Simulation summary

PET-OMAD-S (machine-learned potential) run on Mo2Sn2SeS7 [Pm] (remark: doubtful: it includes the strain energy of another functional's geometry) finished: excess enthalpy over a mechanical mixture of Pmmn MoSnS4 and Pmmn MoSnSe4 = 0.615 meV atom⁻¹